DFT results

PBEsol on HSE06 geometries run on monoclinic hafnium dioxide (P2_1/c), N_O–Ca_Hf, charge +1, spin 1, on the O site with 3 Hf at a mean 2.08 Å, about C1 symmetry, nucleus: O with 1 N at 1.26 Å, 2 Hf at 2.30 to 2.36 Å and 1 Ca at 2.43 Å, 1.26 Å from the atom with the most spin finished: isotropic hyperfine parameter a for ¹⁷O = -7.62 MHz, anisotropic ¹⁷O hyperfine coupling constant b (A∥ = a + 2b) = 19.6 MHz, nuclear quadrupole coupling constant of ¹⁷O = -7.79 MHz, Voronoi spin population of the atom = 0.459 electrons
PBEsol on HSE06 geometries run on sapphire (aluminium oxide), Ge_Al–Cl_O, charge -1, spin 1/2, about C1 symmetry, nucleus: O with 4 Al at 1.87 to 1.99 Å, 2.78 Å from the atom with the most spin, mean of 2 alike finished: isotropic hyperfine parameter a for ¹⁷O = -64.0 MHz, anisotropic ¹⁷O hyperfine coupling constant b (A∥ = a + 2b) = -5.87 MHz, nuclear quadrupole coupling constant of ¹⁷O = 2.24 MHz, Voronoi spin population of the atom = 0.054 electrons
r²SCAN on HSE06 geometries run on magnesia, Sc_Mg–Sc_Mg, charge +1, spin 1/2, about D2h symmetry, nucleus: O with 5 Mg at 2.09 to 2.13 Å and 1 Sc at 2.17 Å, 2.17 Å from the atom with the most spin, mean of 4 alike (remark: in a test radical the isotropic part was over 25% off the all-electron value) finished: isotropic hyperfine parameter a for ¹⁷O = -1.40 MHz, anisotropic ¹⁷O hyperfine coupling constant b (A∥ = a + 2b) = -1.89 MHz
HSE run on monoclinic zirconium oxide (P2_1/c), Si_Zr–Hf_Zr, charge -1, spin 1/2, about C1 symmetry, nucleus: O with 1 Si at 1.69 Å and 2 Zr at 2.15 Å, 1.69 Å from the atom with the most spin finished: isotropic hyperfine parameter a for ¹⁷O = -31.0 MHz, anisotropic ¹⁷O hyperfine coupling constant b (A∥ = a + 2b) = -8.12 MHz, nuclear quadrupole coupling constant of ¹⁷O = 2.44 MHz, η = 0.86, Voronoi spin population of the atom = 0.047 electrons, s-orbital spin population in the atom's PAW sphere = 0.004 electrons
DD-PBE0 on HSE06 geometries run on HfZrO4 (Pc), Y on Zr's site next to interstitial H, polar orthorhombic phase, Hf and Zr in alternate (001) planes, charge +1, spin 1/2, about C1 symmetry, nucleus: O with 2 Hf at 2.08 to 2.13 Å, 1 Zr at 2.21 Å and 1 Y at 3.02 Å, 2.72 Å from the atom with the most spin (remark: a lower, rearranged state exists) finished: isotropic hyperfine parameter a for ¹⁷O = -7.21 MHz, anisotropic ¹⁷O hyperfine coupling constant b (A∥ = a + 2b) = -8.38 MHz, nuclear quadrupole coupling constant of ¹⁷O = 0.77 MHz, Voronoi spin population of the atom = 0.048 electrons
PBEsol on HSE06 geometries run on α-quartz silicon dioxide (P3_221), P_Si–Hf_Si, charge 0, spin 1/2, about C1 symmetry, nucleus: O with 1 Si at 1.62 Å and 1 P at 1.65 Å, 1.65 Å from the atom with the most spin (remark: this charge is never the stable one) finished: isotropic hyperfine parameter a for ¹⁷O = -171 MHz, anisotropic ¹⁷O hyperfine coupling constant b (A∥ = a + 2b) = -21.0 MHz, nuclear quadrupole coupling constant of ¹⁷O = -6.12 MHz, Voronoi spin population of the atom = 0.142 electrons
HSE run on cubic yttrium(III) oxide, Si_Y–N_O, charge -1, spin 1/2, on the Y site with 6 O at a mean 2.28 Å, about C1 symmetry, nucleus: O with 4 Y at 2.23 to 2.30 Å, 4.26 Å from the atom with the most spin (remark: this charge is never the stable one) finished: isotropic hyperfine parameter a for ¹⁷O = -17.8 MHz, anisotropic ¹⁷O hyperfine coupling constant b (A∥ = a + 2b) = -3.58 MHz, nuclear quadrupole coupling constant of ¹⁷O = -1.06 MHz, η = 0.33, Voronoi spin population of the atom = 0.068 electrons, s-orbital spin population in the atom's PAW sphere = 0.002 electrons
r²SCAN on HSE06 geometries run on zinc(II) oxide, S_O–Cu_Zn, charge +1, spin 1, about Cs symmetry, nucleus: O with 1 Cu at 1.90 Å and 3 Zn at 2.02 to 2.03 Å, 1.9 Å from the atom with the most spin (remark: another electronic state than HSE06's; in a test radical the isotropic part was over 25% off the all-electron value) finished: isotropic hyperfine parameter a for ¹⁷O = -26.7 MHz, anisotropic ¹⁷O hyperfine coupling constant b (A∥ = a + 2b) = -16.3 MHz
r²SCAN on HSE06 geometries run on hafnon (hafnium orthosilicate), H_i–La_Hf, charge -1, spin 1/2, about C1 symmetry, nucleus: O with 1 Si at 1.61 Å, 1 Hf at 2.11 Å and 1 La at 2.34 Å, 2.0 Å from the atom with the most spin (remark: this charge is never the stable one; in a test radical the isotropic part was over 25% off the all-electron value) finished: isotropic hyperfine parameter a for ¹⁷O = -57.6 MHz, anisotropic ¹⁷O hyperfine coupling constant b (A∥ = a + 2b) = -12.3 MHz
r²SCAN on HSE06 geometries run on rutile stannic oxide (P4_2/mnm), Ta_Sn–Al_Sn, charge +1, spin 1/2, about Cs symmetry, nucleus: O with 1 Al at 1.93 Å and 2 Sn at 2.10 Å, 2.7 Å from the atom with the most spin, mean of 2 alike (remark: in a test radical the isotropic part was over 25% off the all-electron value) finished: isotropic hyperfine parameter a for ¹⁷O = -10.3 MHz, anisotropic ¹⁷O hyperfine coupling constant b (A∥ = a + 2b) = -12.4 MHz
DD-PBE0 on HSE06 geometries run on monoclinic gallia, Zn_Ga–Al_Ga, charge +1, spin 1, on the Ga site with 4 O at a mean 1.84 Å and the Ga site with 6 O at a mean 2.00 Å, about C1 symmetry, nucleus: O with 1 Ga at 1.92 Å, 1 Al at 1.97 Å and 1 Zn at 2.02 Å, with the most spin finished: isotropic hyperfine parameter a for ¹⁷O = -33.7 MHz, anisotropic ¹⁷O hyperfine coupling constant b (A∥ = a + 2b) = -57.2 MHz, nuclear quadrupole coupling constant of ¹⁷O = -10.3 MHz, Voronoi spin population of the atom = 0.731 electrons
DD-PBE0 on HSE06 geometries run on monoclinic indium gallium zinc oxide (P2/m), W_In–Li_Zn, Ga and Zn ordered in rows, charge +1, spin 1/2, on the In site with 6 O at a mean 2.19 Å, about C1 symmetry, nucleus: O with 1 W at 2.04 Å, 1 Zn at 2.05 Å and 2 In at 2.19 to 2.24 Å, 2.04 Å from the atom with the most spin (remark: sensitive to the k-mesh) finished: isotropic hyperfine parameter a for ¹⁷O = -5.06 MHz, anisotropic ¹⁷O hyperfine coupling constant b (A∥ = a + 2b) = -4.89 MHz, nuclear quadrupole coupling constant of ¹⁷O = -1.12 MHz, Voronoi spin population of the atom = 0.043 electrons
PBEsol on HSE06 geometries run on anatase titania, point defect Mn_Ti, charge -1, spin 2, about D2d symmetry, nucleus: O with 2 Ti at 1.85 to 1.92 Å and 1 Mn at 2.02 Å, 2.02 Å from the atom with the most spin, mean of 4 alike finished: isotropic hyperfine parameter a for ¹⁷O = -10.1 MHz, anisotropic ¹⁷O hyperfine coupling constant b (A∥ = a + 2b) = -0.56 MHz, nuclear quadrupole coupling constant of ¹⁷O = -1.69 MHz, Voronoi spin population of the atom = 0.042 electrons
DD-PBE0 on HSE06 geometries run on tetragonal strontium titanium oxide (I4/mcm), point defect Zn_Ti, charge -1, spin 1/2, about C1 symmetry, nucleus: O with 1 Ti at 1.83 Å, 1 Zn at 2.06 Å and 3 Sr at 2.60 to 2.81 Å, 3.04 Å from the atom with the most spin (remark: this charge is never the stable one; some of the distortion may be the host's own) finished: isotropic hyperfine parameter a for ¹⁷O = -5.10 MHz, anisotropic ¹⁷O hyperfine coupling constant b (A∥ = a + 2b) = -3.47 MHz, nuclear quadrupole coupling constant of ¹⁷O = -1.16 MHz, Voronoi spin population of the atom = 0.019 electrons
DD-PBE0 on HSE06 geometries run on wurtzite AlN (P63mc), O on N's site next to Zr on Al's site, charge -1, spin 1/2, about Cs symmetry, nucleus: O with 3 Al at 1.78 to 1.96 Å and 1 Zr at 2.11 Å, part of the defect, 2.11 Å from the atom with the most spin finished: isotropic hyperfine parameter a for ¹⁷O = 5.62 MHz, anisotropic ¹⁷O hyperfine coupling constant b (A∥ = a + 2b) = -1.67 MHz, Voronoi spin population of the atom = 0.009 electrons